First-principles data

Within BEEF-vdW, ZrPt [Cmcm] is found to have an a-axis length of 3.442 Å, a cell parameter along the b axis of 10.449 Å and a lattice parameter c of 4.347 Å.